crystal & symmetry & system & theory & remark & ⁶⁹Ga isotropic hyperfine coupling [MHz] & axial hyperfine coupling constant b of ⁶⁹Ga (with A∥ = a + 2b) [MHz] \\
\hline
wurtzite GaN & P63mc & Li on Ga's site next to P on N's site, charge +1, spin 1/2, about C1 symmetry, nucleus: Ga with 4 N at 1.92 to 2.00 Å, 3.03 Å from the atom with the most spin & r2SCAN on HSE06 geometries & this charge is never the stable one; the isotropic part lacks core polarization; in a test radical the isotropic part was over 25% off the all-electron value & 11.1 & 1.15 \\
bixbyite indium(III) oxide & Ia-3, cubic & Ga_In-Mo_In complex, charge +1, spin 1, on the In site with 6 O at a mean 2.18 Å and the In site with 6 O at a mean 2.19 Å, about C1 symmetry, nucleus: Ga with 6 O at 2.00 to 2.24 Å, part of the defect, 3.35 Å from the atom with the most spin & PBEsol on HSE06 geometries & not a gapped ground state in this method; the isotropic part lacks core polarization & 122 & 1.31 \\
β-gallium(III) oxide & C2/m, monoclinic & Ir_Ga, charge +1, spin 1/2, on the Ga site with 6 O at a mean 2.00 Å, about Cs symmetry, nucleus: Ga with 4 O at 1.82 to 1.91 Å, 3.36 Å from the atom with the most spin & HSE06 & the isotropic part lacks core polarization & 30.8 & 3.13 \\
gallium phosphide & - & Mg_Ga-Vac_P complex, charge +1, spin 1/2, about C3v symmetry, nucleus: Ga with 4 P at 2.36 to 2.39 Å, 3.66 Å from the atom with the most spin, mean of 6 alike & HSE06 & this charge is never the stable one; the isotropic part lacks core polarization & 26.3 & 1.83 \\
gallium arsenide & - & Os_Ga, charge 0, spin 1/2, about C3v symmetry, nucleus: Ga with 4 As at 2.45 Å, 7.96 Å from the atom with the most spin, mean of 3 alike & DD-PBE0 on HSE06 geometries & sensitive to the k-mesh; rough, as it's sensitive to the k-mesh; the isotropic part lacks core polarization & 37.4 & 1.02 \\
InGaZnO$_4$ & P2/m, No. 10 & Tc atom occupying a Ga lattice site, Ga and Zn ordered in rows, charge +1, spin 3/2, about Cs symmetry, nucleus: Ga with 4 O at 1.88 to 1.91 Å, 3.2 Å from the atom with the most spin & DD-PBE0 on HSE06 geometries & the isotropic part lacks core polarization & 31.8 & 1.49 \\